- SrGaOsO5 in C2/c: r2SCAN meta-GGA D_calc 6.79 g/cm3, E_coh 5.40 eV atom⁻¹
- MnRhIr in P4/mmm: r2SCAN meta-GGA D_calc 14.08 g/cm3, energy relative to competing phases 29 meV atom⁻¹, E_coh 5.56 eV atom⁻¹, DOS(EF) 0.85 per eV per atom
- Hg3AlCl4 in P-1: r²SCAN+D4 D_calc 5.87 g/cm3, energy relative to competing phases 2 meV atom⁻¹
- Ba2SmBiO6 in P21/c: DFT (PBE) D_calc 7.22 g/cm3, energy relative to competing phases -69 meV atom⁻¹
- TlI in Cmcm: r²SCAN+rVV10 D_calc 7.20 g/cm3, energy relative to competing phases -172 meV atom⁻¹, E_coh 2.63 eV atom⁻¹; vs observed: density = 7.1 g/cm³ (298 K), cohesive energy = 2.1 eV per atom
- Li3RhCd3Ge in Pmm2: r2SCAN meta-GGA D_calc 6.70 g/cm3, E_coh 2.47 eV atom⁻¹, DOS(EF) 0.31 per eV per atom
- W2Re2C3 in R-3m: r2SCAN meta-GGA D_calc 16.97 g/cm3, energy relative to competing phases 78 meV atom⁻¹, E_coh 7.75 eV atom⁻¹, DOS(EF) 0.30 per eV per atom
- Ca5GaSi2 in I4/mcm: r2SCAN meta-GGA D_calc 2.44 g/cm3, E_coh 3.34 eV atom⁻¹
- CrN in Pm-3n: r2SCAN meta-GGA D_calc 4.14 g/cm3, energy relative to competing phases 395 meV atom⁻¹, E_coh 4.61 eV atom⁻¹, DOS(EF) 0.25 per eV per atom; vs observed: CrN (NaCl type, Fm-3m): density = 6.1 g/cm³ (X-ray density, X-ray powder diffraction), cohesive energy = 5.14 eV per atom
- VMoO4F2 in P-1: r²SCAN+rVV10 D_calc 4.29 g/cm3, energy relative to competing phases 69 meV atom⁻¹, E_coh 5.51 eV atom⁻¹
- LaY3I6 in Cm: r²SCAN+rVV10 D_calc 5.12 g/cm3, E_coh 3.93 eV atom⁻¹
- Rb2NiS2 in Immm: DFT (PBE) D_calc 3.82 g/cm3, E_coh 3.30 eV atom⁻¹
- Mn(HCO3)2 in C2/c: r²SCAN+U+rVV10 D_calc 3.01 g/cm3
- VMnOs4Ge2 in P4/mmm: r2SCAN meta-GGA D_calc 15.43 g/cm3, energy relative to competing phases 73 meV atom⁻¹, E_coh 6.09 eV atom⁻¹, DOS(EF) 0.42 per eV per atom
- KAuCl4 in I4/mcm: DFT (PBE) D_calc 3.33 g/cm3, energy relative to competing phases 22 meV atom⁻¹, E_coh 2.56 eV atom⁻¹; vs observed: KAuCl4 (monoclinic, P21/c): density = 3.75 g/cm³
- YMn6Ga2Al4 in Amm2: r2SCAN meta-GGA D_calc 5.39 g/cm3, E_coh 3.63 eV atom⁻¹, DOS(EF) 0.34 per eV per atom
- MgBeAlB13 in C2/m: r2SCAN meta-GGA D_calc 2.61 g/cm3, E_coh 5.63 eV atom⁻¹
- SrAuIn3 in I4mm: r2SCAN meta-GGA D_calc 7.92 g/cm3, energy relative to competing phases -27 meV atom⁻¹, E_coh 3.05 eV atom⁻¹, DOS(EF) 0.38 per eV per atom
- CrOBr in Pmmn: r²SCAN+U+rVV10 D_calc 4.71 g/cm3, energy relative to competing phases 59 meV atom⁻¹
- Rh2CoGe in I4/mmm: r2SCAN meta-GGA D_calc 10.62 g/cm3, energy relative to competing phases 56 meV atom⁻¹, E_coh 5.17 eV atom⁻¹, DOS(EF) 0.34 per eV per atom
- LaOF in F-43m: r2SCAN meta-GGA D_calc 6.09 g/cm3, energy relative to competing phases 48 meV atom⁻¹, E_coh 6.66 eV atom⁻¹; vs observed: LaOF (phase not stated): density = 6.02 g/cm³
- ScZrCoSi in Amm2: r2SCAN meta-GGA D_calc 5.33 g/cm3, energy relative to competing phases 105 meV atom⁻¹, E_coh 5.36 eV atom⁻¹, DOS(EF) 0.44 per eV per atom
- BF3 in R-3c: r²SCAN+D4 D_calc 2.26 g/cm3, energy relative to competing phases 8 meV atom⁻¹; vs observed: BF3 (phase not stated): density = 1.87 g/cm³ (143 K, solid, relative density)
- Ca2Er6P7 in Fm-3m: r2SCAN meta-GGA D_calc 6.03 g/cm3, energy relative to competing phases 196 meV atom⁻¹, DOS(EF) 0.14 per eV per atom
- CsIn5Te8 in I-4: r2SCAN meta-GGA D_calc 4.30 g/cm3, energy relative to competing phases 45 meV atom⁻¹, E_coh 2.75 eV atom⁻¹
- Ni2Ta6C3S6 in R-3m: r²SCAN+rVV10 D_calc 9.69 g/cm3, energy relative to competing phases 42 meV atom⁻¹, E_coh 6.88 eV atom⁻¹, DOS(EF) 0.17 per eV per atom
- Na2Fe(SO4)2 in P-1: r2SCAN meta-GGA D_calc 2.82 g/cm3, energy relative to competing phases 43 meV atom⁻¹, E_coh 4.45 eV atom⁻¹
- B1 PbS: r2SCAN meta-GGA D_calc 7.45 g/cm3, energy relative to competing phases -367 meV atom⁻¹, E_coh 3.55 eV atom⁻¹; vs observed: density = 7.58 g/cm³ (galena, specific gravity), cohesive energy = 574.2 kJ/mol (298.15 K, atomisation enthalpy at 298 K)
- BiO(PO4) in C2/c: r2SCAN meta-GGA D_calc 5.53 g/cm3, energy relative to competing phases 223 meV atom⁻¹, E_coh 4.41 eV atom⁻¹
- Cd2AsCl in P-4m2: r²SCAN+rVV10 D_calc 4.97 g/cm3, energy relative to competing phases 57 meV atom⁻¹, E_coh 2.33 eV atom⁻¹
- Co3CrI8 in C2/c: r²SCAN+U+rVV10 D_calc 5.42 g/cm3, energy relative to competing phases 21 meV atom⁻¹
- Ag3AsCl6 in C2/m: r2SCAN meta-GGA D_calc 4.03 g/cm3, energy relative to competing phases 21 meV atom⁻¹, E_coh 2.63 eV atom⁻¹